reaction HfCl4* + SiCl3* → HfCl3* + SiCl4* on Si-terminated HfSi(210) (axes b < c < a) / r2SCAN+rVV10//rev-vdW-DF2 (remark: this method puts whole depositions too far uphill) / reaction energy at infinite separation of the adsorbed species 2.19 eV
the reaction Al(C2H5)(EtCp)* → Al(EtCp)* + C2H5* on Al-terminated NiAl(100) / optB88-vdW//rev-vdW-DF2 (remark: this method puts whole depositions too far uphill; an adsorbate's ring lies on the surface, and has nearly left its metal) / reaction energy at infinite separation of the adsorbed species -0.39 eV
bare Al(111), reaction Cl* + AlMe2* → AlMe2Cl (ligand's removal by a reducing agent's fragment; following AlMe2Cl → AlMe2* + Cl*; the grafted Al is bonded to two Al of the surface), 1.10 nm² cell / rev-vdW-DF2//r2SCAN+rVV10 (remark: not checked against measurements) / energy of reaction to the separated products 0.53 eV / reaction energy ΔE before by-product desorption, products adsorbed -0.37 eV / product desorption energy 0.90 eV
CH2C(CH2)N* → CH2CN* + CH2* on the Ni/Si-terminated NiSi(111) surface with 2.6 preadsorbed Ni atoms/nm², supercell area of 1.16 nm² / rev-vdW-DF2 (remark: not checked against measurements) / reaction energy at infinite separation of the adsorbed species 0.24 eV
bromine loss from adsorbed SiH2Br2 (SiH2Br2* → SiH2Br* + Br*) on the Mo/Si-terminated (110) slab of tetragonal MoSi2 / r2SCAN+rVV10//rev-vdW-DF2 (remark: not checked against measurements) / reaction energy at infinite separation of the adsorbed species -0.19 eV
reaction Rh(CH2CHCHCH2)(Cp)* + O* → Rh(CH2CHCHCH2)* + cyclo[CH(O)CHCHCHCH]* on Rh(211) / optB88-vdW//rev-vdW-DF2 (remark: this method puts whole depositions too far uphill) / reaction energy at infinite separation of the adsorbed species -0.31 eV
surface reaction CH3OH(ads) → CH3O(ads) + H(ads) on Ir(211) precovered with 1.6 ethylcyclopentadienyl groups per nm², supercell area of 1.82 nm² / rev-vdW-DF2 (remark: not checked against measurements) / reaction energy at infinite separation of the adsorbed species -0.83 eV
SiCH3* dissociating to CH3* + Si* on Al/Cu-terminated θ-CuAl2(101) / optB88-vdW//rev-vdW-DF2 (remark: not checked against measurements) / reaction energy at infinite separation of the adsorbed species 0.04 eV
reaction Al(C2H5)(acac)* → Al(acac)* + C2H5* on Al-terminated Ni2Al3(10-11), acac: acetylacetonate / r2SCAN+rVV10//rev-vdW-DF2 (remark: this method puts whole depositions too far uphill) / reaction energy at infinite separation of the adsorbed species 0.42 eV
amorphous Si40C44H60 (SiC:H, [H] = 42 at.%), reaction Si-H + CH3OH → Si-OCH3 + H2 of one molecule with one Si-H bond, one typical 1.49 Å Si–H bond, bonded neighbours: 1 H and 3 C for the target Si, 1 Si for the outgoing H / PBE0-D3(BJ) on r2SCAN+rVV10 geometries (remark: the same calculation in r2SCAN+rVV10 missed its lab check on reaction energies; the glass is a bond-switching model) / energy of reaction (referenced to the free gas and pristine glass, with the byproduct desorbed to the gas phase, negative when favorable) -0.38 eV
reaction SiFN(CH3)2* → N(CH3)2* + SiF* on Si/Ti-terminated C54-TiSi2(131) (axes a < b < c) / rev-vdW-DF2 (remark: not checked against measurements) / reaction energy at infinite separation of the adsorbed species 0.36 eV
process Hf(NH)Br3(a) → Hf(HBr)NBr2(a) at the Hf/N-terminated HfN(100) surface / optB88-vdW//rev-vdW-DF2 (remark: this method puts whole depositions too far uphill) / reaction energy at infinite separation of the adsorbed species 3.12 eV
AlN(10-10) passivated with one NH2 group per top-layer Al and one H atom per top-layer N, reaction N-AlEt2* + NH2 → N-AlEt(CH2CH2)* + NH3 (hydrogen abstraction by a radical; following N-H* + AlEt3 → N-AlEt2* + C2H6; the grafted Al is bonded to one N and one NH2 of the surface), cell area 0.93 nm² / r2SCAN+rVV10 (remark: not checked against measurements) / E(separated products) − E(separated reactants) -0.66 eV / pre-desorption reaction energy E_rxn (vs. separated reactants) -1.10 eV / gaseous product desorption energy 0.44 eV
hydroxylated (0001) surface of hexagonal La2O3 with 10.0 OH groups per nm², reaction OH* + phenol → OPh* + H2O (surface group's replacement), 1.20 nm² supercell / rev-vdW-DF2//r2SCAN+rVV10 (remark: not checked against measurements; the product isn't quite the equation's) / energy of reaction between isolated reactants and isolated products -0.54 eV / pre-desorption reaction energy, from separated reactants to adsorbed products -1.15 eV / product desorption energy 0.61 eV
2×1 reconstruction of the clean Ge(001) surface, reaction SnCl2(g) → SnCl2* (addition to dangling bonds; the Sn atom bridges the two sites) at the two atoms of one dimer (bare Ge and bare Ge), 2.56 nm² supercell / HSE06-D3(BJ)//r2SCAN+rVV10 (remark: not checked against measurements) / energy change on going from the separated reactants to the product -1.23 eV
reaction iPr-amd* → CH3CH(CH3)NC(CH2)NCH(CH3)CH3* + H* on Co/Si-terminated CoSi2(110), iPr-amd: N,N'-diisopropylacetamidinate / r2SCAN+rVV10//rev-vdW-DF2 (remark: not checked against measurements) / reaction energy at infinite separation of the adsorbed species 0.19 eV
clean (010) face of beta-Ga2O3, etch step *OH + *OH → *O + H2O(g) (H2O forming from OH and a neighbouring OH; once the site has reacted with 2 HF), cell area 1.37 nm² / rev-vdW-DF2//r2SCAN+rVV10 (remark: not checked against measurements; the initial surface may have a lower form; the product is barely a minimum; the surface is metastable, as it has a lower form) / reaction energy with the products still on the surface, before desorption 1.60 eV
α-cristobalite SiO2(101) with 4.9 single silanols per nm², etch step (*O)SiF2(CH3) + HF(g) + NH3(g) → *OH + NH3(g) + SiF3(CH3)(g) (HF breaking the last Si-O back bond, with NH3 as the proton's relay), 1.63 nm² cell / r2SCAN+rVV10 (remark: not checked against measurements) / E(separated products) − E(separated reactants) 0.01 eV / overall reaction energy at the best site identified (reactants and products both separated) -0.08 eV / energy change on forming the adsorbed products from the separated reactants -1.23 eV / energy required to desorb both gaseous products 1.24 eV
N2H4* dissociation to NH2NH* + H* on C6H6/Mo(110) with 1.7 C6H6 species/nm², supercell area of 1.75 nm² / r2SCAN+rVV10//rev-vdW-DF2 (remark: not checked against measurements) / reaction energy at infinite separation of the adsorbed species -1.42 eV
bare Cu2O(111), etch step SOCl2(g) → Cl (on 1 Cu) + SOCl (on 3 Cu), with the surface's Cu-Cu and Cu-Cu formed, and Cu-Cu, Cu-Cu, Cu-Cu and Cu-Cu parted (SOCl2 breaking its S-Cl bond), 1.24 nm² cell / r2SCAN+rVV10 (remark: not checked against measurements; the surface is metastable, as it has a lower form) / E_rxn (product minus isolated reactants) -2.46 eV
otherwise clean InP(110) surface, reaction Ga(CH3)2* → GaCH3* + CH3* (decomposition of an adsorbed fragment; the group's CH3 moves to a surface In atom that is bonded to its site, and its Ga atom bonds to a surface P atom that is two bonds from its site) at two bonded surface atoms (In-CH3 and P-Ga(CH3)2), 1.47 nm² supercell / RPBE//r2SCAN+rVV10 (remark: not checked against measurements) / reaction energy 0.47 eV / ΔE to the best-site product found 0.15 eV
reaction Cu(hfac)(vtms)* + H* → Cu(vtms)* + Hhfac* on Al/Cu-terminated η2-CuAl(001) (axes b < c < a), Hhfac: hexafluoroacetylacetone (enol), hfac: hexafluoroacetylacetonate, vtms: vinyltrimethylsilane, SiC5H12 / RPBE//rev-vdW-DF2 (remark: this method puts whole depositions too far uphill) / reaction energy at infinite separation of the adsorbed species -0.32 eV
a-HfSiO4, reaction Si-O + CH3OH → Si-OCH3 + H-O of one molecule with one Si-O bond, one reaction site chosen for a low transition state: 1.6 Å bond, attacked Si 4-fold coordinated by O, leaving O linked to 1 Si and 1 Hf at 151° from the bond / rev-vdW-DF2 on r2SCAN+rVV10 geometries (remark: the same calculation in r2SCAN+rVV10 missed its lab check on reaction energies; a learned potential made the glass; other bonds change too; the search is unsure in glasses with a metal; the attacked bond doesn't fully break) / overall reaction energy from the free gas molecule and guest-free glass to the product (negative if downhill) -0.25 eV
β-Si3N4(0001) with NH2 at 6.0 × 10¹⁴ cm⁻² and NH at 6.0 × 10¹⁴ cm⁻², reaction N-H* + N-Mg(C5H5)* → (N)2Mg* + CpH (later ligand exchange; following N-H* + MgCp2 → N-Mg(C5H5)* + CpH; the grafted Mg is bonded to one N and two NH2 of the surface), cell area 1.50 nm² / HSE06-D3(BJ)//r2SCAN+rVV10 (remark: not checked against measurements) / ΔE_rxn (to separated products) 1.94 eV / reaction energy to the bound products, pre-desorption 1.31 eV / gaseous product desorption energy 0.63 eV